| formula | symmetry | case | functional | result |
|---|---|---|---|---|
| VSrCsSe4 | #11 | - | r2SCAN+rVV10 | Vzz(Cs) 4.14 ×10²¹ V/m²; asymmetry parameter η of the Cs EFG tensor 0.17; unsigned quadrupole coupling constant (QCC) of Cs 0.343 MHz; highest zero-field quadrupole resonance frequency of the Cs nuclei 0.073 MHz; Vzz(Sr) 4.05 ×10²¹ V/m²; asymmetry parameter η of the Sr EFG tensor 0.72 |
| W4Nb5 | #139 | - | r2SCAN | average QTAIM atomic volume of Nb 15.4 Å^3; average QTAIM atomic volume of W 18.9 Å^3 |
| Th2PuN5 | C2/c | - | r2SCAN | magnitude of the Pu spin magnetic moment with spin-orbit coupling 1.05 Bohr magnetons |
| CuTlO | #119 | - | r2SCAN | ab-plane effective electron mass 0.45 m0; electron m* (∥ c) 0.68 m0 |
| C2H6NiO6 | P21/c | - | r2SCAN+U+rVV10 | effective mass of electrons at an angle of 19° to [10−1] 35 m0; electron effective mass me* along the b direction 39 m0 |
| GaMn7N2 | #123 | - | r2SCAN | modulus of rigidity 78.8 GPa; Young's modulus E 194 GPa; Poisson ratio 0.23; crystal density 6.43 g cm⁻³; inverse volume compressibility 120 GPa; universal anisotropy index A^U 0.18 |
| PtPd3Sr2Si4 | #115 | - | r2SCAN | V/N 18.5 Å³/atom |
| SbO5As | #19 | - | r2SCAN+SOC | valence-band spin splitting Δv 0.00 meV; conduction-band spin splitting 0.00 meV |
| PuCuNaS3 | #63 | - | r2SCAN | electron effective mass along the a axis 4.2 m0; electron m* (∥ c) 5.9 m0 |
| ordered Hf0.2Zr0.8Ru | #123 | - | r2SCAN | heat of formation -0.75 eV per atom |
| ordered SnTe0.5S0.5 | #26 | - | r2SCAN+rVV10 | modulus of rigidity 18.8 GPa; Young's modulus E 46.5 GPa; Poisson ratio 0.24; crystal density 5.71 g cm⁻³; inverse volume compressibility 27.8 GPa; universal anisotropy index A^U 1.4 |
| IrAg7F12 | #2 | 193Ir Mössbauer resonance | r2SCAN | mean IS (vs. metallic Ir) -1.71 mm/s |